DFT results

monoclinic GaAl2N3 (Pm) by SevenNet-0+D3(BJ) (machine-learned potential) -> energy of formation -1.23 eV/atom
Ru2Rh (Cmcm), (001) surface, 6.4 Å film by r²SCAN -> density of states within about 0.2 eV of the Fermi level 1.320 states/eV per atom
monoclinic Sn2S3Se (C2/m), 2D sheet, number of layers: 2 by PBE+D3(BJ) -> cleavage energy 0.35 J/m2
NbVO5 (Cm), (010) surface, 7.4 Å film by GGA-PBEsol -> electron affinity 5.07 eV
orthorhombic Ni8SnGeSi6 (Amm2) by rSCAN -> density of states within about 0.4 eV of the Fermi level 0.297 states/eV per atom
MoPt2-type VNi2, (110) surface plane, 10.2 Å thick film by GGA-PBE -> work function 4.86 eV
B3 AlP, (110) surface plane, 5.8 Å thick film by PET-MAD-S 1.6 (machine-learned potential) -> surface energy 1.05 J/m2
rhombohedral ZnSnN2 (R3m), S_{N} defect (next to 3 Sn and 1 Zn), on 1 of 14 sublattice sites by SevenNet-0 (machine-learned potential) -> substitution energy 0.08 eV
monoclinic ZrPtSe2Te2 (Pm) by PBE+D3(BJ) -> lattice constant a 5.875 Å, lattice constant b 3.849 Å, lattice constant c 6.387 Å, density 8.044 g/cm³, mean distance to the nearest neighbour 2.617 Å, β of the conventional cell 91.54 °
orthorhombic InSe (Pnnm), (010) surface plane, 16.6 Å thick film by GGA-PBE -> calculated band gap 0.00 eV; vs observed: bulk InSe (rhombohedral, R3m): band gap 1.32 eV (indirect)
tetragonal KAlTe2 (I4/mcm), (101) surface plane, 10.7 Å thick film by HSE06@PBE -> ionization energy 5.22 eV
Pt3In2 (P63/mmc), (0001) surface, 20.6 Å film by r²SCAN -> work function 4.76 eV
monoclinic InAlP2 (Cm) by r²SCAN -> energy of formation -0.54 eV/atom
rhombohedral GaF3, Cu_{i} (q = 0) defect, 32-atom simulation cell, F-rich chemical potentials by SevenNet-0 (machine-learned potential) -> defect formation energy 2.65 eV
AlB4N3P2 (Cm), neutral N vacancy (site 2 of 3), 30-atom cell, from the pure elements by optB88-vdW (remark: doubtful: it includes the strain energy of another functional's geometry) -> defect formation energy 4.00 eV
hexagonal WAl5 (P6322), V_{W} (q = 0) defect, 36-atom simulation cell, Al-rich chemical potentials by PET-MAD-S 1.6 (machine-learned potential) -> defect formation energy 1.47 eV
trigonal HfSSe (P3m1), Bi_{S} defect, +1.5% biaxial strain in the (0001) plane, 1/9 doping by GGA-PBE (remark: doubtful: it includes the strain energy of another functional's geometry) -> substitution energy 3.47 eV
monoclinic MgBr2 (C2/m) by PBE+D3(BJ) -> volume 26.3 Å³/atom
tetragonal YPtCd (I4mm), Pt_{Cd} (q = 0) defect, supercell size: 27 atoms, reference: pure elements by GGA-PBEsol -> defect formation energy -1.03 eV
PdNi2 (P-3m1) by EAM (force field) -> shear modulus (Hill average) 53.41 GPa, Young's modulus (Hill average) 142.7 GPa, elastic constant C11 233.5 GPa, elastic constant C12 108.5 GPa, elastic constant C13 92.08 GPa, elastic constant C33 248.4 GPa
demicheleite-(Cl) (BiSCl), P_{S} defect, on 1 of 8 sublattice sites by PBE+D3(BJ) (remark: doubtful) -> net spin moment of the cell 0.081 μB, largest spin moment on one atom 0.018 μB
orthorhombic In4Ga4As3P5 (Amm2) by r²SCAN -> energy of formation -0.42 eV/atom
hexagonal close-packed Al, (11-20) surface plane, 5.7 Å thick film by LDA -> density of states within about 0.2 eV of the Fermi level 0.457 states/eV per atom
hexagonal Ti2Ga (P63/mmc), (10-10) surface plane, 3.9 Å thick film by GGA-PBEsol -> work function 4.01 eV